Simulation summary

r2SCAN meta-GGA predicts that NbMnFe4 (F-43m, #216) has an orbital-resolved DOS at EF for Nb 4d (eV⁻¹ per Nb atom) of 0.46, an orbital-resolved DOS at EF for Mn 3d (eV⁻¹ per Mn atom) of 0.16 and an orbital-resolved DOS at EF for Fe 3d (eV⁻¹ per Fe atom) of 0.38. r²SCAN+U predicts that CaMg14NiO16 (P4/mmm) has a splitting between the top valence band and the next same-spin band of 0.11 eV.